Computed values

At the LDA level, K₃SO₂ (P3) (remark: doubtful: the cell and its end members may not have kept one structure) shows an energy relative to the composition-weighted average of KS and KO in their P6̄2m forms of -17.47 meV per atom.